Calculated properties

Calculations on Ge₄Se₉ (Pca2₁) with r²SCAN+rVV10 yield a shear modulus of 10 GPa and an E of 24 GPa.

With r²SCAN+rVV10, we obtain for Tl₂Ge₂Se₅ (C2/c) a shear modulus of 10 GPa and an E of 27 GPa.

With r²SCAN+rVV10, we obtain for BaMgPb₁₁ (C2/m) a shear modulus of 9 GPa and an E of 24 GPa.

With DFT (PBEsol), we obtain for Y₁₅ScAu₁₆ (Fm3̄m) a shear modulus of 35 GPa and an E of 93 GPa.

With r2SCAN meta-GGA, we obtain for Tb₂NiRh₂ (Cmce) a shear modulus of 34 GPa and an E of 92 GPa.

Calculations on Tm2TiO5 (Pnma) with r2SCAN meta-GGA yield a shear modulus of 77 GPa and an E of 200 GPa.

With r2SCAN meta-GGA, we obtain for Ba₂SrSeO₆ (Fm3̄m) a shear modulus of 60 GPa and an E of 154 GPa.

Calculations on Na₂PbIn₂O₆ (C2/m) with r2SCAN meta-GGA yield a shear modulus of 43 GPa and an E of 110 GPa.